DFT results

[r2SCAN+SOC] In2 Ru1 Zr6 (space group P-62m): average volume per atom = 21.9 Å^3/atom
[DFT (PBEsol)] Fe1 Ru1 Ti6 (space group I4/mmm): average volume per atom = 14.9 Å^3/atom